Compound & Space group & Case & Functional & Remark & Result \\
\hline
PdAu & P4/nmm & (110) surface, 4.0 Å film & SevenNet-l3i5 (machine-learned potential) & - & surface energy σ 1.20 J m-2 \\
Ga2AlLi3S3Se3 & Cm & (010) facet, 5.5 Å thick film & HSE06@PBE & - & computed direct band gap 2.603 eV \\
VTeSe & P3m1 & - & PBE+D3(BJ) & - & electronic DOS in a window of about ±0.2 eV centered on the Fermi energy 0.591 states/eV per atom; average v_F 3.118 10⁵ m/s; spin polarisation of the electronic states near the Fermi level 1.59 %; highest spin magnetic moment among all atomic sites 0.759 Bohr magnetons \\
ordered W0.5Mo0.5O3 & Pm & 2D form, 1L nanosheet & PBE & doubtful: it includes the strain energy of another functional's geometry & heat of formation -1.99 eV per atom \\
MoTiS2Se2 & P-6m2 & - & PBE+D3(BJ) & - & unit-cell edge length a 3.293 angstrom; unit-cell edge length c 12.07 angstrom \\
SnZnBeGeP4 & I-4 & (100) facet, 10.8 Å thick film & revPBE & - & ionisation energy 4.63 eV \\
tin ditelluride & Pa-3 & (001) facet, 3.7 Å thick film & r²SCAN & doubtful: it includes the strain energy of another functional's geometry & surface energy σ 0.30 J m-2 \\
Zn2MnMgCl8 & - & 2D form & PBE & - & ionisation energy 6.40 eV \\
α-quartz germania & P3_221 & (0001) facet, 9.4 Å thick film & PBEsol & - & E_vac − E_CBM 4.90 eV \\
Pb2SSe & Pmn21 & (100) surface, 8.6 Å film & HSEsol & - & E_vac − E_CBM 3.40 eV \\
MgSiAs2 & P3m1 & - & PET-OMat-S (machine-learned potential) & - & heat of formation -0.14 eV per atom \\
C40 vanadium disilicide & - & (0001) facet, 8.5 Å thick film & PBE & - & surface energy σ 2.08 J m-2 \\
LaNi2Si2 & I4/mmm & (100) surface, 6.1 Å film & r²SCAN & doubtful & electronic DOS in a window of about ±0.2 eV centered on the Fermi energy 0.557 states/eV per atom \\
ordered Hf0.75Ti0.25Se2 & C2/m & - & PET-MAD-S 1.6+D3(BJ) (machine-learned potential) & - & lowest q = 0 optical phonon frequency ν_opt (minus sign if imaginary) 47.10 1/cm \\
bismuth manganite & R3c & - & PBEsol & - & bulk modulus 130 GPa \\
ordered Sn0.125Si0.1875Ge0.6875 & Pm & - & r²SCAN & - & mean Sn–neighbor distance (4 nearest neighbors) 2.567 angstrom; mean Si–neighbor distance (4 nearest neighbors) 2.485 angstrom \\